Calculated properties

Cs$_{2}$SnI$_{6}$ double perovskite by BLYP -> computed band gap 0.3 eV
Pb2MoWO8 [I-4] by GW (G₀W₀@PBE) -> computed band gap 4.5 eV
Pd4S [P-421c], neutral S vacancy, 40-atom cell by PBEsol -> mean outward shift of the defect site's first shell of neighbours -0.091 Å, largest shift of a host atom 0.232 Å
rhombohedral AlTaCSi [R3m], gallium on the silicon site (GaSi), 1/7 substitution by PBE -> substitution energy -0.1 eV